First-principles data

We ran r²SCAN+rVV10 on Ag5AcRa2S6 (C2/m) and found that its centre of gravity of the occupied S 3p states with respect to the top of the valence band is -2.46 eV.

We ran HSE06 on Fe7Ca2O11 (C2/m) and found that its computed minimum vertical gap between the valence and conduction bands is 1.23 eV.

We ran r2SCAN on Pd6La6P17 (I-43m) and found that its elastic constant C11 is 192 GPa, its elastic constant C12 is 54.7 GPa and its elastic constant C44 is 44.5 GPa.

We ran r2SCAN on InAuPt2Mg2La3 (Amm2) and found that its enthalpy of formation is -0.94 eV atom⁻¹.